DFT results

With RPBE, we obtain for rock-salt HfC in Fm-3m (-1% biaxial strain in the (001) plane) an average volume per atom of 13 Å3/atom. Calculations on Ba2LaVO6 in C2/m, No. 12 with DFT (PBEsol) yield a heat of formation of -2.9 eV atom⁻¹. Calculations on MoFe2Al in I4/mmm (+2.25% biaxial strain in the (001) plane) with DFT (PBEsol) yield an ε_⊥ (normal to the (001) plane) of -1.572 %. With DFT (PBE), we obtain for ordered Hf0.5Zr0.5B in P4/mmm, No. 123 a lowest Γ-point phonon frequency excluding acoustic modes (imaginary reported as negative) of 137.8 1/cm.